DFT results

Q: What does PET-OMAD-S+D3(BJ) (machine-learned potential) give for the (11-20) face of AlGaP$_2$ in P3m1, No. 156 (d$_{slab}$ = 9.6 Å)?
A: The surface energy is 1.16 J/m2.

Task: estimate the PBE+D3(BJ) result for a freestanding sheet of indium(II) telluride in R3m, No. 160 (layer number N = 1).
Answer: hole mass (harmonic mean over directions) 3.339 m_e

Q: What does PBEsol give for As$_3$Hf$_2$Si in P-4m2, No. 115?
A: The density of states within about 0.4 eV of the Fermi level is 0.290 states/eV per atom.

Task: estimate the r2SCAN+rVV10 result for neutral Mo$_{\mathrm{W}}$ in MoS$_3$TeW in P3m1, No. 156 (24 atoms per supercell, pure elements as reference) (remark: doubtful: it includes the strain energy of another functional's geometry).
Answer: defect formation energy -0.28 eV

Task: estimate the r2SCANh result for the (010) face of hafnium(IV) silicate in Cmmm, No. 65 (d$_{slab}$ = 6.5 Å).
Answer: theoretical smallest direct gap 3.532 eV

Task: estimate the PBEsol result for alpha-trigermanium tetranitride.
Answer: theoretical widest gap near the Fermi level 1.986 eV and theoretical gap between filled and empty levels 1.986 eV

Task: estimate the PBE result for AuLiZn$_2$ in Fm-3m, No. 225.
Answer: density of states within about 0.4 eV of the Fermi level 0.270 states/eV per atom

Q: What does AM05 give for CdPbSSe in R3m, No. 160?
A: The theoretical band gap is 1.10 eV.

Q: What does PET-OMat-S (machine-learned potential) give for the (11-20) face of GaInS$_3$ in R3c, No. 161 (d$_{slab}$ = 6.4 Å)?
A: The surface energy is 0.22 J/m2.

Q: What does PBEsol give for AsGa$_2$In$_2$Sb$_3$ in Cm, No. 8 (remark: doubtful)?
A: The elastic Debye temperature is 229.4 K.

Task: estimate the PET-OMat-S (machine-learned potential) result for the (100) face of zirconium(IV) silicate in I-4m2, No. 119 (d$_{slab}$ = 5.6 Å).
Answer: surface energy 0.59 J/m2

Task: estimate the PBE result for the (100) face of GeNiPd in P4/nmm, No. 129 (d$_{slab}$ = 7.3 Å).
Answer: surface energy 1.47 J/m2